formula & case & method & remark & E$_{seg}$ at the most favorable segregation site, relative to a substitutional site in bulk Rh (negative if bound) [eV] \\
\hline
interfacial Ni at coincident Rh(111)/w-AlN(000$\bar{1}$) (N-terminated) & solute coverage 1 atom per 0.75 nm², 4:3 coincidence cell, 30° rotation, AlN strained -0.1% and -0.1% & GGA-PBEsol & not checked against measurements; an idealized interface, with no sites tried inside the AlN & -0.34 \\